crystal, symmetry, case, functional, remark, "shortest Re–Ge bond length, q = -2 [Å]", "distance of the Re atom from the lattice site, charge -2 [Å]"
α-GeSe, Pnma, Re atom occupying a Ge lattice site, HSE06 hybrid DFT, this charge state isn't settled, 2.41, 0.96